* Fe1 Mn1 Sn4 [I422, no. 97]: r²SCAN (remark: metallic, and in good metals electrons carry most of the heat) B/G 1.32, speed of sound (longitudinal) 4.09 km/s, S-wave velocity V_S 2.51 km/s, average elastic wave velocity v_m 2.77 km/s, Debye characteristic temperature 304 K, minimum lattice thermal conductivity 0.69 W/m·K
* C12H10F3N3O [P-1, no. 2]: r2SCAN+rVV10 B/G 2.32, speed of sound (longitudinal) 3.47 km/s, S-wave velocity V_S 1.81 km/s, average elastic wave velocity v_m 2.03 km/s, Debye characteristic temperature 282 K, minimum lattice thermal conductivity 0.86 W/m·K
* Fe8 Sc3 Ti1 [R3m, no. 160]: r²SCAN (remark: metallic, and in good metals electrons carry most of the heat) B/G 1.71, speed of sound (longitudinal) 6.29 km/s, S-wave velocity V_S 3.60 km/s, average elastic wave velocity v_m 4.00 km/s, Debye characteristic temperature 492 K, minimum lattice thermal conductivity 1.3 W/m·K
* Ba2 Ni1 O6 W1 [Fm-3m, no. 225]: r2SCAN+U B/G 1.89, speed of sound (longitudinal) 5.66 km/s, S-wave velocity V_S 3.16 km/s, average elastic wave velocity v_m 3.51 km/s, Debye characteristic temperature 442 K, minimum lattice thermal conductivity 1.2 W/m·K
* Ir1 Mn2 Ru1 [P4/mmm, no. 123]: r²SCAN (remark: metallic, and in good metals electrons carry most of the heat) B/G 1.62, speed of sound (longitudinal) 5.52 km/s, S-wave velocity V_S 3.21 km/s, average elastic wave velocity v_m 3.56 km/s, Debye characteristic temperature 446 K, minimum lattice thermal conductivity 1.2 W/m·K
* MgZn3 [R-3m]: r²SCAN (remark: metallic, and in good metals electrons carry most of the heat) B/G 2.13, speed of sound (longitudinal) 4.69 km/s, S-wave velocity V_S 2.52 km/s, average elastic wave velocity v_m 2.81 km/s, Debye characteristic temperature 333 K, minimum lattice thermal conductivity 0.86 W/m·K
* Al2 S1 Se2 [I41md, no. 109]: r2SCAN+rVV10 B/G 2.05, speed of sound (longitudinal) 4.13 km/s, S-wave velocity V_S 2.25 km/s, average elastic wave velocity v_m 2.51 km/s, Debye characteristic temperature 249 K, minimum lattice thermal conductivity 0.54 W/m·K
* Bi1 Cr2 O8 Y1 [F222, no. 22]: r2SCAN+U B/G 2.99, speed of sound (longitudinal) 5.85 km/s, S-wave velocity V_S 2.81 km/s, average elastic wave velocity v_m 3.16 km/s, Debye characteristic temperature 394 K, minimum lattice thermal conductivity 1.1 W/m·K
* Al2 In3 La2 [C2/m, no. 12]: r²SCAN (remark: metallic, and in good metals electrons carry most of the heat) B/G 1.65, speed of sound (longitudinal) 4.15 km/s, S-wave velocity V_S 2.40 km/s, average elastic wave velocity v_m 2.67 km/s, Debye characteristic temperature 269 K, minimum lattice thermal conductivity 0.57 W/m·K
* Hf1 Sc3 Zr4 [Pmn21, no. 31]: r²SCAN (remark: metallic, and in good metals electrons carry most of the heat) B/G 1.86, speed of sound (longitudinal) 4.81 km/s, S-wave velocity V_S 2.69 km/s, average elastic wave velocity v_m 2.99 km/s, Debye characteristic temperature 311 K, minimum lattice thermal conductivity 0.69 W/m·K
* Ba2Cu3ZnF14 [C2/c]: r²SCAN B/G 2.92, speed of sound (longitudinal) 4.52 km/s, S-wave velocity V_S 2.19 km/s, average elastic wave velocity v_m 2.46 km/s, Debye characteristic temperature 315 K, minimum lattice thermal conductivity 0.91 W/m·K
* Mg1 O6 Pt1 Y2 [P21/c, no. 14]: r²SCAN B/G 2.27, speed of sound (longitudinal) 6.33 km/s, S-wave velocity V_S 3.33 km/s, average elastic wave velocity v_m 3.73 km/s, Debye characteristic temperature 492 K, minimum lattice thermal conductivity 1.4 W/m·K
* Cs2 Li1 Np3 O12 [R-3m, no. 166]: r²SCAN B/G 1.82, speed of sound (longitudinal) 3.65 km/s, S-wave velocity V_S 2.05 km/s, average elastic wave velocity v_m 2.29 km/s, Debye characteristic temperature 262 K, minimum lattice thermal conductivity 0.64 W/m·K
* Al4 Ge1 S7 [Pmn21, no. 31]: r²SCAN B/G 1.84, speed of sound (longitudinal) 4.37 km/s, S-wave velocity V_S 2.45 km/s, average elastic wave velocity v_m 2.73 km/s, Debye characteristic temperature 282 K, minimum lattice thermal conductivity 0.62 W/m·K
* La2RhGa3 [Cm]: r²SCAN (remark: metallic, and in good metals electrons carry most of the heat) B/G 3.08, speed of sound (longitudinal) 3.77 km/s, S-wave velocity V_S 1.79 km/s, average elastic wave velocity v_m 2.02 km/s, Debye characteristic temperature 213 K, minimum lattice thermal conductivity 0.51 W/m·K
* Li2 S3 U1 [C2/m, no. 12]: r²SCAN B/G 1.78, speed of sound (longitudinal) 3.93 km/s, S-wave velocity V_S 2.23 km/s, average elastic wave velocity v_m 2.48 km/s, Debye characteristic temperature 271 K, minimum lattice thermal conductivity 0.63 W/m·K
* spinel CdIn2O4 [Fd-3m, no. 227]: r²SCAN B/G 3.09, speed of sound (longitudinal) 5.52 km/s, S-wave velocity V_S 2.62 km/s, average elastic wave velocity v_m 2.95 km/s, Debye characteristic temperature 365 K, minimum lattice thermal conductivity 1.0 W/m·K
* F6 Sn1 Ti1 [Fm-3m, no. 225]: r²SCAN B/G 3.75, speed of sound (longitudinal) 5.02 km/s, S-wave velocity V_S 2.22 km/s, average elastic wave velocity v_m 2.51 km/s, Debye characteristic temperature 278 K, minimum lattice thermal conductivity 0.73 W/m·K
* B1 Rh3 Sn1 [I4/mcm, no. 140]: r²SCAN (remark: metallic, and in good metals electrons carry most of the heat) B/G 3.32, speed of sound (longitudinal) 5.39 km/s, S-wave velocity V_S 2.50 km/s, average elastic wave velocity v_m 2.81 km/s, Debye characteristic temperature 348 K, minimum lattice thermal conductivity 1.0 W/m·K
* Cu1 S2 Sc1 [P2/m, no. 10]: r²SCAN B/G 1.88, speed of sound (longitudinal) 5.89 km/s, S-wave velocity V_S 3.28 km/s, average elastic wave velocity v_m 3.66 km/s, Debye characteristic temperature 414 K, minimum lattice thermal conductivity 1.0 W/m·K
* Cr1 Rh3 Ti4 [P4/mmm, no. 123]: r²SCAN (remark: metallic, and in good metals electrons carry most of the heat) B/G 3.67, speed of sound (longitudinal) 5.63 km/s, S-wave velocity V_S 2.52 km/s, average elastic wave velocity v_m 2.84 km/s, Debye characteristic temperature 347 K, minimum lattice thermal conductivity 1.0 W/m·K
* Cr1 P2 Ru1 Sr1 [I-4m2, no. 119]: r²SCAN (remark: metallic, and in good metals electrons carry most of the heat) B/G 1.78, speed of sound (longitudinal) 5.12 km/s, S-wave velocity V_S 2.90 km/s, average elastic wave velocity v_m 3.22 km/s, Debye characteristic temperature 363 K, minimum lattice thermal conductivity 0.87 W/m·K
* Tl2Mn(SeO4)2·6H2O [P21/c, no. 14]: r2SCAN+U B/G 3.07, speed of sound (longitudinal) 3.00 km/s, S-wave velocity V_S 1.43 km/s, average elastic wave velocity v_m 1.61 km/s, Debye characteristic temperature 211 K, minimum lattice thermal conductivity 0.63 W/m·K
* Ca1 Co1 F6 Zn1 [P-31c, no. 163]: r2SCAN+U B/G 2.68, speed of sound (longitudinal) 5.64 km/s, S-wave velocity V_S 2.82 km/s, average elastic wave velocity v_m 3.16 km/s, Debye characteristic temperature 400 K, minimum lattice thermal conductivity 1.1 W/m·K